DFT results

tetragonal magnesium vanadium oxide (MgVO<sub>2</sub>) (space group No. 141), transition: Néel by HSE06 fit to orders, Monte Carlo -> T_N from exchange constants fitted to HSE06 energies of spin configurations 339 K
monoclinic SrNdCrRuO<sub>6</sub> (space group No. 4), transition: Néel by HSE06 fit to orders, Monte Carlo -> T_N from exchange constants fitted to HSE06 energies of spin configurations 232 K
orthorhombic cobalt fluoride (CoF<sub>3</sub>) (space group No. 62) by HSE06 fit to orders, Monte Carlo (remark: classical, and 529 K with the quantum factor) -> T_N from exchange constants fitted to HSE06 energies of spin configurations 352 K; vs experiment: CoF3 (rhombohedral): Néel temperature = 460 K (G-type)
orthorhombic tungsten oxide (W<sub>2</sub>O<sub>5</sub>) (space group No. 63), transition: Néel by HSE06 fit to orders, Monte Carlo -> T_N from exchange constants fitted to HSE06 energies of spin configurations 65 K
tetragonal strontium copper tantalum oxide (Sr<sub>2</sub>CuTaO<sub>6</sub>) (space group No. 87), transition: Néel by HSE06 fit to orders, Monte Carlo -> T_N from exchange constants fitted to HSE06 energies of spin configurations 151 K
high-temperature tetragonal La<sub>2</sub>CuO<sub>4</sub>, transition: Néel by HSE06 fit to orders, Monte Carlo -> T_N from exchange constants fitted to HSE06 energies of spin configurations 218 K; vs experiment: Néel temperature = 325 K (K2NiF4 type)
orthorhombic V<sub>2</sub>SiO<sub>5</sub> (space group No. 70), transition: Néel by HSE06 fit to orders, Monte Carlo -> T_N from exchange constants fitted to HSE06 energies of spin configurations 185 K
tetragonal magnesium osmium oxide (MgOs<sub>2</sub>O<sub>6</sub>) (space group No. 136), transition: Néel by HSE06 fit to orders, Monte Carlo -> T_N from exchange constants fitted to HSE06 energies of spin configurations 846 K